Simulation summary

With LC-ωPBE-D3(BJ)/SMD//B3LYP-D4, we obtain for the aqueous cleavage of the Sn-O bond of Sn(OH)F2-OSn(OH)3 (a cluster model of SnO2) by acid hydrolysis with H3O⁺ (3 further explicit waters, etchant at 1 mol/L, hydrolysis) (remark: this method missed its lab check; includes the metal's uptake of water; the metal may hold too few waters; forms with a further bridge, which can be much lower, were left out) a free energy of the pre-reaction complex with respect to the isolated reactants at 25 °C of -131.4 kJ/mol, a G(TS) − ΣG(isolated reactants) for Sn–O bond cleavage at 25 °C of -69.2 kJ/mol and a Gibbs free energy of the product complex relative to the separated reactants at 25 °C of -96.7 kJ/mol. Calculations on the aqueous cleavage of the In-O bond of In(OH)2(H2O)-OIn(OH)2(H2O) (a cluster model of In2O3) by HBr (3 further explicit waters, etchant at 1 mol/L, its parts already together, a path on which the metal first binds the new group) with PBE0-D3(BJ)/SMD//B3LYP-D4 (remark: this method missed its lab check; includes the metal's uptake of water; the metal may hold too few waters; forms with a further bridge, which can be much lower, were left out) yield a free energy of the pre-reaction complex with respect to the isolated reactants at 25 °C of -88.4 kJ/mol.